DFT results

At the DFT-LDA level, a sheet of HfZrP2Cl2 in Pm (1 layer) (remark: doubtful) shows a hole mass (harmonic mean over directions) of 1.479 m_e.
At the DFT (PBE) level, a neutral missing niobium atom (v_Nb) (site 2 of 2) in NbSiC2 in P3m1 (32-atom cell, from the pure elements) (remark: doubtful: it includes the strain energy of another functional's geometry) shows a formation energy of 3.66 eV.
According to WC, a film with its surfaces parallel to the (110) planes of PtCs2Br6 (about 8 Å thick) has an electron affinity of 4.72 eV.
At the DFT (PBE) level, the (001) surface of AgZr2 in I4/mmm (6.1 Å film) shows a mean distance to the nearest neighbour of 2.981 Å, a distance between the film's outermost nuclei of 3.774 Å and a shortest distance between two atoms of 2.981 Å.